{"formula": "VN3S2Cl2", "sg": "#2", "xc": "r2SCAN+rVV10 shifted to the HSE06 gap", "n_∞": 2.37, "high-frequency dielectric constant ε_∞": 5.64, "589 nm refractive index": 2.51, "optical anisotropy Δn in the long-wavelength limit": 0.590, "birefringence at 589 nm": 0.979, "threshold energy for direct absorption of 1 per micrometer [eV]": 1.81}
{"formula": "CeTi2O6", "sg": "#15", "xc": "r2SCAN shifted to the HSE06 gap", "n_∞": 2.38, "high-frequency dielectric constant ε_∞": 5.67, "589 nm refractive index": 2.52, "optical anisotropy Δn in the long-wavelength limit": 0.168, "birefringence at 589 nm": 0.187, "V_d": 11}
{"formula": "NpSe4Cl6", "sg": "#2", "xc": "r2SCAN+rVV10 shifted to the HSE06 gap", "n_∞": 2.27, "high-frequency dielectric constant ε_∞": 5.15, "589 nm refractive index": 2.38, "optical anisotropy Δn in the long-wavelength limit": 0.571, "birefringence at 589 nm": 0.779, "threshold energy for direct absorption of 1 per micrometer [eV]": 1.93}
{"formula": "NdS2", "sg": "#14", "xc": "r2SCAN shifted to the HSE06 gap", "n_∞": 2.79, "high-frequency dielectric constant ε_∞": 7.80, "589 nm refractive index": 3.07, "optical anisotropy Δn in the long-wavelength limit": 0.339, "birefringence at 589 nm": 0.523, "threshold energy for direct absorption of 1 per micrometer [eV]": 2.56}
{"formula": "Li4SrP2", "sg": "#166", "xc": "r2SCAN shifted to the HSE06 gap", "n_∞": 2.59, "high-frequency dielectric constant ε_∞": 6.73, "589 nm refractive index": 2.94, "optical anisotropy Δn in the long-wavelength limit": 0.146, "birefringence at 589 nm": 0.266, "threshold energy for direct absorption of 1 per micrometer [eV]": 2.72}
{"formula": "CsRbAgAs", "sg": "#11", "xc": "r2SCAN+rVV10 shifted to the HSE06 gap", "n_∞": 2.56, "high-frequency dielectric constant ε_∞": 6.55, "589 nm refractive index": 3.19, "optical anisotropy Δn in the long-wavelength limit": 0.328, "birefringence at 589 nm": 0.972, "threshold energy for direct absorption of 1 per micrometer [eV]": 1.89}
{"formula": "ClF", "sg": "P21/c", "xc": "r2SCAN+rVV10 shifted to the HSE06 gap", "n_∞": 1.84, "high-frequency dielectric constant ε_∞": 3.39, "589 nm refractive index": 1.90, "optical anisotropy Δn in the long-wavelength limit": 0.575, "birefringence at 589 nm": 0.640, "V_d": 21}
{"formula": "BaCrCl4", "sg": "#12", "xc": "r2SCAN+U+rVV10 shifted to the HSE06 gap", "n_∞": 1.71, "high-frequency dielectric constant ε_∞": 2.92, "589 nm refractive index": 1.73, "optical anisotropy Δn in the long-wavelength limit": 0.084, "birefringence at 589 nm": 0.091, "V_d": 45}
{"formula": "Cs2TlBiO4", "sg": "I-4", "xc": "r2SCAN shifted to the HSE06 gap", "n_∞": 2.19, "high-frequency dielectric constant ε_∞": 4.79, "589 nm refractive index": 3.06, "optical anisotropy Δn in the long-wavelength limit": 0.110, "birefringence at 589 nm": 0.231, "threshold energy for direct absorption of 1 per micrometer [eV]": 2.17}
{"formula": "C26H26N2O3S", "sg": "#1", "xc": "r2SCAN+rVV10 shifted to the HSE06 gap", "n_∞": 2.03, "high-frequency dielectric constant ε_∞": 4.11, "optical anisotropy Δn in the long-wavelength limit": 0.897, "birefringence at 589 nm": 2.760, "threshold energy for direct absorption of 1 per micrometer [eV]": 2.30, "calculated onset energy in excess of the band gap E_g [eV]": 0.06}
{"formula": "Ag2NiMnO4", "sg": "#10", "xc": "r2SCAN+U shifted to the HSE06 gap", "n_∞": 2.70, "high-frequency dielectric constant ε_∞": 7.29, "589 nm refractive index": 3.25, "optical anisotropy Δn in the long-wavelength limit": 0.090, "birefringence at 589 nm": 0.405, "threshold energy for direct absorption of 1 per micrometer [eV]": 1.91}
{"formula": "V3SI3Br4", "sg": "Cm", "xc": "r2SCAN+U+rVV10 shifted to the HSE06 gap", "n_∞": 2.51, "high-frequency dielectric constant ε_∞": 6.31, "589 nm refractive index": 2.31, "optical anisotropy Δn in the long-wavelength limit": 0.353, "birefringence at 589 nm": 0.259, "threshold energy for direct absorption of 1 per micrometer [eV]": 1.49}
{"formula": "NaNpO2(CO3)", "sg": "Pmn21", "xc": "r2SCAN shifted to the HSE06 gap", "n_∞": 1.67, "high-frequency dielectric constant ε_∞": 2.80, "589 nm refractive index": 1.69, "optical anisotropy Δn in the long-wavelength limit": 0.163, "birefringence at 589 nm": 0.169, "V_d": 57}
{"formula": "AlGeI", "sg": "#63", "xc": "r2SCAN+rVV10 shifted to the HSE06 gap", "n_∞": 2.73, "high-frequency dielectric constant ε_∞": 7.44, "589 nm refractive index": 3.10, "optical anisotropy Δn in the long-wavelength limit": 0.105, "birefringence at 589 nm": 0.396, "threshold energy for direct absorption of 1 per micrometer [eV]": 2.17}
{"formula": "TbErGeBr2", "sg": "#156", "xc": "r2SCAN+rVV10 shifted to the HSE06 gap", "n_∞": 3.41, "high-frequency dielectric constant ε_∞": 11.6, "589 nm refractive index": 2.52, "optical anisotropy Δn in the long-wavelength limit": 1.047, "birefringence at 589 nm": 0.708, "threshold energy for direct absorption of 1 per micrometer [eV]": 0.89}
{"formula": "Rb2Cd2PoO6", "sg": "#12", "xc": "r2SCAN shifted to the HSE06 gap", "n_∞": 1.89, "high-frequency dielectric constant ε_∞": 3.58, "589 nm refractive index": 1.96, "optical anisotropy Δn in the long-wavelength limit": 0.081, "birefringence at 589 nm": 0.092, "threshold energy for direct absorption of 1 per micrometer [eV]": 3.09}